## La3IrNSe (space group No. 11)
r2SCAN+rVV10 results
CIE L*: 62
a* (CIELAB colour): 1
yellowness (b*): -6
CIELAB chroma C*: 6

## DyRu4B4 (space group I41/acd)
r2SCAN meta-GGA results
CIE L*: 80
a* (CIELAB colour): -1
yellowness (b*): 3
CIELAB chroma C*: 3

## LaRuP2 (space group No. 11)
r2SCAN meta-GGA results
CIE L*: 73
a* (CIELAB colour): 0.00
yellowness (b*): 6
CIELAB chroma C*: 6

## AgAu5Bi (space group No. 123)
r2SCAN meta-GGA results
CIE L*: 88
a* (CIELAB colour): -1
yellowness (b*): 8
CIELAB chroma C*: 8

## CaCu2In (space group No. 62)
r2SCAN meta-GGA results
CIE L*: 85
a* (CIELAB colour): -2
yellowness (b*): 5
CIELAB chroma C*: 5

## Er2Ni2Sn (space group No. 127)
r2SCAN meta-GGA results
CIE L*: 79
a* (CIELAB colour): 2
yellowness (b*): 3
CIELAB chroma C*: 3

## La2PdPt4Al3 (space group P-4m2)
r2SCAN meta-GGA results
CIE L*: 76
a* (CIELAB colour): 7
yellowness (b*): 1
CIELAB chroma C*: 8

## HfNb2Al (space group No. 11)
r2SCAN meta-GGA results
CIE L*: 81
a* (CIELAB colour): -2
yellowness (b*): 8
CIELAB chroma C*: 9

## Ca2Ag5Zn12 (space group No. 166)
r2SCAN meta-GGA results
CIE L*: 89
a* (CIELAB colour): 1
yellowness (b*): 4
CIELAB chroma C*: 4

## ZrNi2Al5 (space group No. 139)
r2SCAN meta-GGA results
CIE L*: 76
a* (CIELAB colour): 0.00
yellowness (b*): 3
CIELAB chroma C*: 3

## TmWC2 (space group No. 62)
r2SCAN meta-GGA results
CIE L*: 75
a* (CIELAB colour): 0.00
yellowness (b*): 4
CIELAB chroma C*: 4

## ordered Ba0.25Sr0.75Al2 (space group No. 160)
r2SCAN meta-GGA results
CIE L*: 81
a* (CIELAB colour): 4
yellowness (b*): 1
CIELAB chroma C*: 4

## Pd8CuSb2 (space group No. 71)
r2SCAN meta-GGA results
CIE L*: 81
a* (CIELAB colour): 1
yellowness (b*): 4
CIELAB chroma C*: 4

## Y2GeSe (space group I41/amd)
r2SCAN+rVV10 results
CIE L*: 66
a* (CIELAB colour): 1
yellowness (b*): -1
CIELAB chroma C*: 1

## Mg7Rh3 (space group C2/m)
r2SCAN meta-GGA results
CIE L*: 79
a* (CIELAB colour): -3
yellowness (b*): 4
CIELAB chroma C*: 5

## TiNbCP (space group No. 187)
r2SCAN meta-GGA results
CIE L*: 77
a* (CIELAB colour): 0.00
yellowness (b*): 4
CIELAB chroma C*: 4

## MgNiBN (space group No. 129)
r2SCAN meta-GGA results
CIE L*: 72
a* (CIELAB colour): -1
yellowness (b*): 0.00
CIELAB chroma C*: 1

## Mg4RhCu (space group No. 123)
r2SCAN meta-GGA results
CIE L*: 83
a* (CIELAB colour): -1
yellowness (b*): -1
CIELAB chroma C*: 1

## ZrInBi2 (space group No. 123)
r2SCAN+rVV10 results
CIE L*: 81
a* (CIELAB colour): 2
yellowness (b*): 9
CIELAB chroma C*: 9

## Y2Pt3AuGa4 (space group No. 115)
r2SCAN meta-GGA results
CIE L*: 79
a* (CIELAB colour): 2
yellowness (b*): 10
CIELAB chroma C*: 10

## Rh6IrCu (space group No. 123)
r2SCAN meta-GGA results
CIE L*: 91
a* (CIELAB colour): 0.00
yellowness (b*): 3
CIELAB chroma C*: 3

## TaCrIr2 (space group No. 123)
r2SCAN meta-GGA results
CIE L*: 80
a* (CIELAB colour): -2
yellowness (b*): -1
CIELAB chroma C*: 2

## ScNiCu4 (space group F-43m)
r2SCAN meta-GGA results
CIE L*: 83
a* (CIELAB colour): 1
yellowness (b*): 15
CIELAB chroma C*: 15

## Sr2Pt3InSn4 (space group P-4m2)
r2SCAN meta-GGA results
CIE L*: 78
a* (CIELAB colour): -5
yellowness (b*): 9
CIELAB chroma C*: 10

## Ba3InAlSn2 (space group Imm2)
r2SCAN meta-GGA results
CIE L*: 73
a* (CIELAB colour): -2
yellowness (b*): -1
CIELAB chroma C*: 2

## ZrPt2Zn (space group No. 225)
r2SCAN meta-GGA results
CIE L*: 67
a* (CIELAB colour): 16
yellowness (b*): 3
CIELAB chroma C*: 16

## Al (space group Im-3m)
r2SCAN meta-GGA results
CIE L*: 98
a* (CIELAB colour): 0.00
yellowness (b*): 0.00
CIELAB chroma C*: 0.00

## LaFe2C2 (space group Fddd)
r2SCAN meta-GGA results
CIE L*: 76
a* (CIELAB colour): 0.00
yellowness (b*): 3
CIELAB chroma C*: 3

## ZrPdPtZn (space group No. 216)
r2SCAN meta-GGA results
CIE L*: 67
a* (CIELAB colour): 8
yellowness (b*): -2
CIELAB chroma C*: 8

## TiGeTe (space group No. 129)
r2SCAN+rVV10 results
CIE L*: 73
a* (CIELAB colour): 0.00
yellowness (b*): -1
CIELAB chroma C*: 1

## Ta5Al2Sn (space group No. 69)
r2SCAN meta-GGA results
CIE L*: 77
a* (CIELAB colour): 1
yellowness (b*): 1
CIELAB chroma C*: 2

## Mg5Rh6Sb (space group No. 71)
r2SCAN meta-GGA results
CIE L*: 79
a* (CIELAB colour): 1
yellowness (b*): 3
CIELAB chroma C*: 3